At the r2SCAN level, an O atom (bonded to 1 In and 2 Ga; 2.95 Å from the defect) at an O vacancy (charge +2; the missing O was bonded to 4 Ga; nearest metals Ga at 2.1 Å, Ga at 2.3 Å, Ga at 2.4 Å, Ga at 2.7 Å and Ga at 3.1 Å) in amorphous In-Ga oxide (In:Ga = 1:5) (remark: not checked against measurements; a learned potential made the glass; includes a lasting rearrangement of the glass; without the cell's charged background, about 0.2 eV higher per unit of positive charge; with the core hole its sign may differ) shows an initial-state O 1s core-level shift (CLS) from the mean O binding energy in the defect-free film of 0.29 eV and an O 1s BE shift (initial state only, same atom, defective minus pristine) of 0.02 eV.

At the r2SCAN level, an O atom (bonded to 3 In and 1 Zn; 2.68 Å from the defect) at an O vacancy (charge +2; the missing O was bonded to 4 In; nearest metals In at 2.1 Å, In at 2.3 Å, In at 2.5 Å, In at 2.6 Å and In at 3.3 Å) in amorphous ternary oxide containing indium and zinc in a mole ratio of 2 to 1 (remark: not checked against measurements; a learned potential made the glass; without the cell's charged background, about 0.2 eV higher per unit of positive charge; with the core hole its sign may differ) shows an initial-state O 1s core-level shift (CLS) from the mean O binding energy in the defect-free film of -0.49 eV and an O 1s BE shift (initial state only, same atom, defective minus pristine) of 0.13 eV.

At the r2SCAN level, an O atom (bonded to 3 Ga; 3.00 Å from the defect) at an O vacancy (charge +2; the missing O was bonded to 3 Ga; nearest metals Ga at 1.5 Å, Ga at 2.0 Å, Ga at 2.8 Å, Ga at 3.0 Å and Ga at 3.4 Å) in amorphous ternary oxide containing gallium and zinc in a mole ratio of 5 to 1 (remark: not checked against measurements; a learned potential made the glass; without the cell's charged background, about 0.2 eV higher per unit of positive charge; with the core hole its sign may differ) shows an initial-state O 1s core-level shift (CLS) from the mean O binding energy in the defect-free film of -0.33 eV and an O 1s BE shift (initial state only, same atom, defective minus pristine) of -0.28 eV.

At the r2SCAN level, an O atom (bonded to 1 In, 1 Ga and 1 Zn; 3.18 Å from the defect) at an O vacancy with one H 4.2 Å away (charge -1; as H on metal; the missing O was bonded to 2 In, 1 Ga and 1 Zn; the metals nearest to the vacant site are In at 1.6 Å, In at 2.0 Å, Zn at 2.2 Å, Ga at 3.3 Å and Ga at 3.4 Å) in amorphous InGaZnO4 (remark: not checked against measurements; a learned potential made the glass; metals trap two of the electrons, and in HSE06 such forms are almost never as stable as charge +1; without the cell's charged background, about 0.2 eV higher per unit of positive charge; with the core hole its sign may differ) shows an initial-state O 1s core-level shift (CLS) from the mean O binding energy in the defect-free film of -0.06 eV and an O 1s BE shift (initial state only, same atom, defective minus pristine) of 0.10 eV.